DFT results

crystal; space group; case; functional; remark; substitution energy [eV]
tetragonal P1 Ru2 Si1 Sr1; I4mm; substitutional Cu impurity at the Ru site (Cu(Ru)), on 1 of 10 sublattice sites; vdW-DF2; doubtful: it includes the strain energy of another functional's geometry; 1.13